Simulation summary

DFT-PBEsol run on B1 scandium monosulfide finished: rigidity modulus = 59 GPa, modulus of elasticity = 151 GPa
the study of a defect (r2SCAN, against HSE06's band edges) run on orthorhombic Bi4O4Se3 (space group Amm2), Al at the Bi position finished: defect formation energy at mid-gap under the most favorable growth conditions = 2.11 eV